{"compound": "rhombohedral In₅NP₄", "space_group": "R3m", "system": "+3% strain along the [0001] axis, no transverse cell relaxation", "method": "GFN1-xTB (tight binding)", "energy relative to the unstrained cell [meV/atom]": 7.470, "uniaxial stress, positive in tension [GPa]": 3.163}
{"compound": "Sr2Ag2AsPO8", "space_group": "Amm2", "system": "-1% uniaxial strain along [010]", "method": "r²SCAN", "energy relative to the unstrained cell [meV/atom]": 0.444, "uniaxial stress, positive in tension [GPa]": -0.954}
{"compound": "Ti3AlC", "space_group": "Pm-3m", "system": "-1.2% biaxial strain in the (001) plane", "method": "PET-MAD-S 1.6 (machine-learned potential)", "energy relative to the unstrained cell [meV/atom]": 3.962, "mean in-plane stress, positive in tension [GPa]": -3.751}
{"compound": "cubic ordered Al₀.₂₅In₀.₇₅P", "space_group": "P-43m", "system": "-2% [111] uniaxial strain", "method": "GGA-PBEsol", "energy relative to the unstrained cell [meV/atom]": 3.442, "uniaxial stress, positive in tension [GPa]": -2.277}
{"compound": "tetragonal ordered AlP₀.₅As₀.₅", "space_group": "P-4m2", "system": "+2.4% strain along the [001] axis, no transverse cell relaxation", "method": "GFN1-xTB (tight binding)", "energy relative to the unstrained cell [meV/atom]": 3.705, "uniaxial stress, positive in tension [GPa]": 2.272}
{"compound": "orthorhombic AgCuFr₂O₄", "space_group": "Amm2", "system": "+3% [100] uniaxial strain", "method": "GGA-PBEsol", "energy relative to the unstrained cell [meV/atom]": 7.871, "uniaxial stress, positive in tension [GPa]": 3.587}
{"compound": "monoclinic O₂Sc", "space_group": "C2/m", "system": "+3% [100] uniaxial strain", "method": "GGA-PBEsol", "energy relative to the unstrained cell [meV/atom]": 7.092, "uniaxial stress, positive in tension [GPa]": 7.402}
{"compound": "tetragonal IrPt₄", "space_group": "I4/m", "system": "+2% [110] uniaxial strain", "method": "MACE-MPA-0 (machine-learned potential)", "energy relative to the unstrained cell [meV/atom]": 3.274, "uniaxial stress, positive in tension [GPa]": 3.256}
{"compound": "monoclinic O₂Te", "space_group": "C2", "system": "+1.5% isotropic strain within the (100) plane", "method": "r2SCAN+SOC", "energy relative to the unstrained cell [meV/atom]": 1.288, "mean in-plane stress, positive in tension [GPa]": 0.851}
{"compound": "rhombohedral Cd₃SeTe₃Zn", "space_group": "R3m", "system": "(10-10) in-plane biaxial strain of -2.25%, no out-of-plane cell relaxation", "method": "SevenNet-0 (machine-learned potential)", "energy relative to the unstrained cell [meV/atom]": 9.240, "mean in-plane stress, positive in tension [GPa]": -2.133}
{"compound": "gamma-InSe", "space_group": "R3m", "system": "+2.25% shear strain between [1-100] and [11-20]", "method": "rVV10", "energy relative to the unstrained cell [meV/atom]": 0.972, "shear stress [GPa]": 0.452}
{"compound": "rhombohedral Ba₂Br₆KNa", "space_group": "R3", "system": "+0.75% isotropic strain within the (0001) plane", "method": "r2SCAN+SOC", "energy relative to the unstrained cell [meV/atom]": 0.297, "mean in-plane stress, positive in tension [GPa]": 0.161}